Computed values

YMnZn (P-62m)
functional: r2SCAN meta-GGA
density: 5.62 g/cm³
cohesive energy: 3.17 eV/atom
states at Fermi level: 0.74 per eV per atom